| Compound | Space group | Case | Theory | Remark | Result |
|---|---|---|---|---|---|
| wurtzite aluminum nitride | - | C on the Al site, net spin 1 μB at charge +2 and 0 μB at charge +1 | HSE06 | one vibration describes it poorly; such values missed their lab check | effective mode energy in charge state +2, one-dimensional +2/+1 configuration coordinate 51 meV; mean number of phonons emitted (Huang–Rhys factor) on relaxing in charge state +1 from the charge +2 geometry 17; effective mode energy in charge state +1, one-dimensional +2/+1 configuration coordinate 78 meV; full width at half maximum of the emission band at 0 K for electron capture at charge +2 0.41 eV |
| the reaction CHC(O)CC(CH)O* → CHC(O)CCO* + CH* on Ir(100) | - | - | optB88-vdW//rev-vdW-DF2 | the same calculation in rev-vdW-DF2 missed its lab check | forward barrier Ea,fwd, referenced to the adsorbed reactant 0.82 eV |
| interstitial hydrogen near the interface of SiO₂ on (001) Si under a biaxial compression of 1.5% | - | 1.4 Å into the amorphous SiO2 from interface 1, bonded to 1 Si at charge +1, bonded to 1 O at charge -1 | HSE06 | one site in one model; one charge is only metastable; its rebonding leaves an atom further out short of a bond; the H stays a proton, with its electrons on the stack's own atoms; this method missed its lab check | (+1/0) charge transition level above the Si VBM 1.46 eV; (+1/0) charge transition level below the CBM of Si -0.51 eV; +1/0 CTL referenced to the VBM of amorphous SiO₂ 5.08 eV; trap depth below the conduction band of amorphous SiO₂, +1/0 transition 2.39 eV; (+1/-1) charge transition level above the Si VBM 1.27 eV; (+1/-1) charge transition level below the CBM of Si -0.32 eV |
| (Ca, Hf) co-doped layered hexagonal GaN with 8.33% Ca and 8.33% Hf on the cation sites, layers held flat | - | clamped to the wurtzite phase's (0001) plane at +2% biaxial strain, one quasi-random Ga40Ca4Hf4N48 cell | HSE06 on r2SCAN+rVV10 geometries | not checked against measurements | E_VBM − E_VBM(wurtzite film), aligned at the anions 0.47 eV; conduction band minimum relative to that of the wurtzite film, aligned at the anions 0.25 eV |
| amorphous indium gallium zinc oxide with an atomic ratio of In:Ga:Zn = 10:1:1 | - | O atom (bonded to 3 In; 3.55 Å from the defect) at an O vacancy holding two H (charge +2; as one H on metal and a hydroxyl; the missing O was bonded to 3 In and 1 Ga; nearest metals Ga at 1.8 Å, In at 2.2 Å, In at 2.5 Å, In at 2.8 Å and In at 3.6 Å) | r²SCAN | not checked against measurements; a learned potential made the glass; includes a lasting rearrangement of the glass; without the cell's charged background, about 0.2 eV higher per unit of positive charge; with the core hole its sign may differ | initial-state O 1s core-level binding energy shift relative to the O average in the defect-free film -0.10 eV; O 1s binding energy shift in the initial-state approximation, relative to the same atom without the defect 0.12 eV |
| vapor-phase ligand metathesis of Ta(CH₃)₃I₂ with Al(CH₃)₃ giving Ta(CH₃)₄I and Al(CH₃)₂I | - | - | PBE0-D3(BJ)//ωB97X-D3(BJ) | not checked against measurements; the saddle lies below the separated products; a lower saddle may exist | enthalpy barrier at 298 K with respect to the free reactants on the singlet potential energy surface -16.1 kJ mol⁻¹ |
| amorphous indium gallium zinc oxide with an atomic ratio of In:Ga:Zn = 1:4:1 | - | O atom (bonded to 1 In and 2 Ga; 2.99 Å from the defect) at an O vacancy (charge 0; the missing O was bonded to 1 In, 1 Ga and 1 Zn; nearest metals Ga at 1.5 Å, In at 1.6 Å, Zn at 2.2 Å, Ga at 3.3 Å and Ga at 3.6 Å) | r²SCAN | not checked against measurements; a learned potential made the glass; with the core hole its sign may differ | initial-state O 1s core-level binding energy shift relative to the O average in the defect-free film 0.32 eV; O 1s binding energy shift in the initial-state approximation, relative to the same atom without the defect 0.13 eV |
| Ge4Se3S | P-1 | Mg on Ge's site, an ordered alloy, on the 2i site with 1 S + 2 Se neighbours at a mean 2.53 Å | r2SCAN+rVV10 with HSE06 band edges | - | only stable charge state q 0.00 e |
| α-Al2O3 | R-3c | Ta on Al's site, charge -3, spin 1/2, about C1 symmetry, nucleus: Al with 4 O at 1.80 to 2.12 Å, 2.67 Å from the atom with the most spin | DD-PBE0 on HSE06 geometries | this charge is never the stable one; the isotropic part lacks core polarization | a_iso(²⁷Al) 16.8 MHz; ²⁷Al anisotropic hyperfine constant b (A∥ = a + 2b) 7.35 MHz |
| ferroelectric orthorhombic zirconia | - | Li on the Zr site | G₀W₀@r2SCAN + r2SCAN relaxation energies | a charge may not be stable; the host's gap may be too narrow; the carriers probably lie mostly on the host's atoms; not converged with the cell's size; not checked against measurements | (1+/0) defect level above the top of the valence band 1.42 eV |
| the gas-phase ligand exchange RhCl3 + BBr3 → RhBrCl2 + BBr2Cl | - | - | CCSD(T)//ωB97X-D3(BJ) | not checked against measurements; a ground state's spin is unsure; a lower saddle may exist; its basis overbinds saddles with such heavy atoms, so the barrier is probably too low | enthalpy change at 298 K from the separated reactants to the singlet activated complex of step 2 of 2 -95.5 kJ mol⁻¹ |
| Al(N(CH3)2)(hfac) adsorbed on Al/Cu-terminated η2-CuAl(001) (axes b < c < a) | - | hfac: hexafluoroacetylacetonate | rev-vdW-DF2 | - | d(Al_ads–Cu_surf), shortest 2.54 Å; d_min(Al_ads-Al_surf) 2.66 Å; d(N_ads–Al_surf), shortest 2.06 Å; d(O_ads–Al_surf), shortest 1.90 Å; d(C_ads–Al_surf), shortest 2.24 Å; aluminum–nitrogen bond length in the adsorbate 1.94 Å |
| silicon | Fd3̄m, cubic | Si-site Zr at a full 60° dislocation, Burgers vector 1/2⟨110⟩, line along ⟨110⟩, glide plane (111), core structure: glide set, with a 5/7 ring and its core atoms paired along the line, one defect per 15.4 Å of line | HSE06 on r2SCAN geometries | not checked against measurements | thermodynamically stable defect charge state at the core, midgap Fermi level 0.00 e; equilibrium charge state q in the bulk for EF = E_VBM + Eg/2 0.00 e; Fermi level above the bulk VBM at which the defect at the core changes between charge states +1 and 0 0.41 eV |
| the reaction HI* → H* + I* on Rh(111) precovered with 3.0 CH2CHCH2 per nm² | - | 1.01 nm² cell | harmonic transition-state theory on optB88-vdW//rev-vdW-DF2 | the same calculation in rev-vdW-DF2 missed its lab check on clean surfaces' barriers; any barrier to entering the layer is left out; the saddle is mainly another motion than the bond's breaking | log10 of the probability of reaction per impinging gas molecule at 300 °C, provided the layer does not block it 0.0 |
| Ti₅Si₃-on-Ti₅Si₃(0001) thermal ALD (Si/Ti-terminated starting surface, Ti(C₆H₆)₂ pulse, then SiH₄ pulse, then H₂ pulse) | - | doses: 10 Pa for 2 s then 100 Pa for 10 s then 100 Pa for 10 s, with 5 s purges | a mean-field microkinetic model on RPBE//rev-vdW-DF2 (worse than guessing on published processes) | this model missed its lab check; growth from the precursor alone may be false; the model has no sink for the precursor's carbon, so any that stays limits growth; no growth of Ti5Si3; that may be false, as this functional puts deposition too far uphill | net Si deposition per ALD cycle at 300 °C 0.00 atoms/nm²; net Ti deposition per ALD cycle at 300 °C 0.00 atoms/nm² |
| alpha-quartz GeO2 | P3121 | S on O's site, charge +1, spin 1/2, about C1 symmetry, nucleus: O with 2 Ge at 1.74 to 1.75 Å, 2.94 Å from the atom with the most spin | r2SCAN on HSE06 geometries | a lower, rearranged state exists; in a test radical the isotropic part was over 25% off the all-electron value | a_iso(¹⁷O) -2.73 MHz; axial component of the ¹⁷O hyperfine tensor, (A∥ − A_iso)/2 -5.04 MHz |
| β-Si3N4(0001) with 6.0 NH2 and 6.0 NH per nm² | - | reaction N-H* + VO(OiPr)3 → N-VO(OiPr)2* + iPrOH (first ligand exchange), 1.50 nm² cell | r2SCAN+rVV10 | - | ΔZPE‡ (transition state minus adsorbed state) -0.12 eV; ΔE_ZPE of the TS with respect to the separated reactants -0.11 eV; zero-point correction to E_ads before reaction 0.00 eV; zero-point vibrational energy (ZPVE) correction to the reaction energy between separated reactants and separated products 0.00 eV |
| fluorite calcium fluoride | - | Ptᵢ migration, path: the lowest for long-range travel, charge 0 | HSE06 | a rival form or path lies close; not checked against measurements | lowest principal value of the migration dipole tensor, P_saddle − ⟨P_ground⟩ with the ground state averaged over its orientations (positive when it dilates the lattice) -5.9 eV; intermediate principal component of the activation elastic dipole, saddle point minus orientation-averaged ground state (positive if it expands the crystal) 1.1 eV; maximum eigenvalue of the elastic dipole difference P_saddle − ⟨Pgs⟩, with ⟨ ⟩ the average over orientations (positive = expansive) 2.0 eV |
| amorphous indium gallium zinc oxide with an atomic ratio of In:Ga:Zn = 5:1:3 | - | In atom (bonded to 5 O at 2.09 to 2.21 Å), defect-free, quenched sample 5 | r2SCAN with semicore states | such values missed their lab check, which had only other elements; a learned potential made the glass | ¹¹⁵In nuclear quadrupole coupling constant (C_Q) 250 MHz |
| Ga dangling bond back-bonded to three N atoms near the interface of SiO₂ on the polar faces of GaN | - | 0.7 Å into the GaN from interface 1, the Ga face, (0001), of GaN against SiO2, total charge 0, reaction: among the atoms of Ga-H + HF, a step that breaks Ga-H and F-H and forms Ga-F, Ga-H and H-H | r²SCAN | one path at one site in one model; an end point may not be fully relaxed; the path dips below its end; not checked against measurements | E_final − [E(isolated neutral passivated site) + E(HF, gas)] -0.69 eV |
| the aqueous equilibrium [Zr(C4H3O6)(OH)(H2O)4] ⇌ [Zr(C4H3O6)(OH)2(H2O)2]⁻ + H2O + H⁺ | - | ligand, in any protonation state: L-tartrate | r2SCAN-D4/SMD//B3LYP-D4 with 12 explicit outer waters | the same calculation in ωB97M-V/SMD missed its lab check; the method's mean absolute error on like measurements is 2.6 log units | pK_a at 25 °C 2.0 |
| tungsten carbide | P6̄m2, hexagonal | unsupported 3.03-nm-thick nanosheet with (101̄0) faces, made, 24 atomic layers, unlike faces with the top one C-terminated, 300 K, current along [0001] | PBEsol + non-self-consistent spin-orbit coupling on rescaled r2SCAN geometries | not checked against measurements; functionals differ widely on its moments | ballistic conductance per unit width at E − EF = -0.2 eV 16.1 G₀/nm; ballistic conductance per unit width at E − EF = -0.1 eV 15.2 G₀/nm; ballistic conductance per unit width at E − EF = +0.1 eV 14.8 G₀/nm; ballistic conductance per unit width at E − EF = +0.2 eV 14.1 G₀/nm |
| perovskite BaTiO3 with 1 Zn for Ti and 2 Nb for Ti in 8 formula units | - | lowest arrangement found, stress-free, space group Cm | PBEsol | not checked against measurements | frequency of the lowest optical mode at Γ in the 40-atom cell without LO-TO splitting 86 cm^-1; max. optical phonon freq. at Γ (40-atom cell, no NAC) 788 cm^-1 |
| gas-phase reaction Ru(OH)₂F₃ + H₂O → Ru(OH)₃F₂ + HF | - | - | ωB97M-V//ωB97X-D3(BJ) | this method missed its lab check on activation energies | ΔH‡ (298 K, doublet path, vs. separated reactants) 1.8 kJ mol⁻¹ |
| amorphous In-Zn mixed oxide with a molar In-to-Zn ratio of 1:3 | - | O atom (bonded to 1 In and 3 Zn; 3.69 Å from the defect) at an O vacancy holding one H (charge +1; as H on metal; the missing O was bonded to 4 Zn; nearest metals Zn at 1.9 Å, Zn at 2.0 Å, Zn at 2.0 Å, Zn at 3.0 Å and Zn at 3.5 Å) | HSE06 on r2SCAN geometries | such values missed their lab check; a learned potential made the glass | electric quadrupole coupling constant C_Q of the O-17 nucleus 3.21 MHz |
| hydroxylated wurtzite ZnO(0001), with 5.6 bridging OH per nm² | - | surface O atom (bonded to H and Zn; accepting an H bond from O; 0.6 Å above the adsorbate-free surface's top heavy atom) beside the adsorbed product of the step OH* + H2O2 → OOH* + H2O, coverage 0.92 per nm² | HSE06 ΔSCF on r2SCAN+rVV10 geometries | the slab has an unscreened polarization field; the slab's own field lowers the top's lines by roughly 0.2 eV against the substrate's; the product may have lower forms | EB(O 1s) (adsorbate-free surface E_vac = 0, calibrated to one experimental line) 534.18 eV; oxygen 1s core-electron binding energy shift (ΔCEBE) from the same level in the substrate 1.06 eV |
| gas-phase dissociation TeMePh → TePh + CH3 | - | - | ωB97M-V//ωB97X-D3(BJ) | not checked against measurements | bond dissociation energy (BDE) at 0 K 2.12 eV |
| 1T-hafnium disulfide | P3̄m1, trigonal | Rh on the Hf site, in the growth that favours it most, with chemical potentials relative to the elements of -1.17 eV for Rh and -4.82 eV for Hf | r2SCAN+rVV10 with HSE06 band edges | the defect may not keep this charge in a larger cell; not checked against measurements | defect formation energy of the +1 charge state for EF at the valence band edge 1.88 eV |
| aluminum | Fm3̄m, cubic | Y in solid solution | r²SCAN | this method missed its lab check on differences between solutes | equilibrium Ea for diffusion via vacancies, from the ground-state site 1.15 eV |
| monoclinic hafnium oxide | P2₁/c, monoclinic | defect pair of Ba on the Hf site and F on the O site, charge -3, on the O site with 3 Hf at 2.04 to 2.14 Å, atom: Ba with 8 O at 2.37 to 3.33 Å and 1 F at 2.51 Å, part of the defect | r2SCAN ΔSCF | such values missed their lab check, which had only other elements | Ba 3d binding energy minus that of barium substituting for hafnium in charge state -2 0.10 eV; initial-state Ba 3d binding-energy shift with respect to the Ba_Hf defect with charge -2 0.44 eV; final-state contribution to the Ba 3d core-level shift relative to Ba on the Hf site in charge state -2 -0.34 eV |
| oxygen-doped GaAlAs₂ (P-4m2) with [O_As] = 1.4×10²¹ cm⁻³ (6.25% of that sublattice) | - | ordered alloy, periodic array of neutral dopants, at the undoped r2SCAN lattice, site symmetry mm2, no spin-orbit coupling | HSE06 on r2SCAN geometries | not checked against measurements; another form is close in energy, and other methods may prefer it | theoretical average energy above Ev of the dopant-induced gap band in the majority-spin channel 1.07 eV; theoretical bottom of the majority-spin impurity band in the band gap, measured from the valence band maximum 0.61 eV; theoretical upper limit of the majority-spin band of impurity gap states above the valence-band maximum (VBM) 1.17 eV; majority-spin in-gap impurity band (IB) filling factor 100 %; projection of the spin-up (majority) in-gap impurity band onto the O atom 8 %; weight on the first coordination shell of O of the majority-spin impurity band (IB) within the bandgap 43 % |
| C on Si's site near the interface of Al2O3 on 4H-SiC(0001) | - | 1.0 Å into the 4H-SiC from interface 1, the Si face, (0001), of 4H-SiC against Al2O3, at a site bonded to 3 C + 1 O | HSE06 | one site in one model; this method missed its lab check | isotropic C1̄3 hyperfine coupling of the atom with the most spin at charge state +1 87.4 MHz |